Calculated properties

| crystal | symmetry | method | result | observed |
|---|---|---|---|---|
| ordered Ta0.5Nb0.5P | Pmmn, orthorhombic | SevenNet-l3i5 (machine-learned potential) | volume 16.2 Å³ per atom | - |
| cubic iron(II,III) oxide | - | DFT-HSE06 | largest spin moment on one atom 4.002 μB | ordered moment 3.82 μB (single crystal, for Fe, 298 K, A (tetrahedral) site, 1.2% Ti, room temperature uncertain) |